formula & case & method & remark & Ge 3d5/2 core ionization energy (relative to the vacuum level of the surface with no adsorbate, calibrated using one experimental peak) [eV] & E$_B$(Ge 3d5/2) − E$_B$(substrate Ge 3d5/2) [eV] \\
\hline
clean Ge(100)-p(2×2) with buckled dimers & surface Ge atom (bonded to 3 Ge, and to Pt of the adsorbate; 0.4 Å below the adsorbate-free surface's top heavy atom) beside reacted Pt(MeCp)Me3 (split into C8H13Pt (on Ge) and CH3 (on Ge)), areal coverage of 0.78 per square nanometer & HSE06 ΔSCF on r2SCAN+rVV10 geometries & its lab check passed, but had no case like this; a 3p hole stands in for the 3d one; other products may be lower & 33.96 & 0.14 \\